Simulation summary

With RPA@r2SCAN, we obtain for orthorhombic Mo₂RhCo (Pmmm, No. 47) an E_f of 0.0 eV atom⁻¹.